{"formula": "α-cristobalite SiO₂(101) surface with 4.9 single silanol groups per nm²", "case": "band of the Si-O stretch of OH bonded to Si (mixed with the bend of OH bonded to Si; motion of the slab's own bonds; 6 modes per cell) at the reacting site before the step La-O-H* + HfCl4 → La-O-HfCl3* + HCl (earlier: LaCp3 binds at O-H and loses Cp as CpH, then H2O replaces the grafted group's Cp with OH, releasing CpH (twice)), simulation cell of 1.6 nm²", "xc": "r²SCAN+rVV10", "remark": "not checked against measurements; other bonds also changed, which the equation doesn't show", "I_IR per cell (E ⊥ surface) [km/mol]": 480}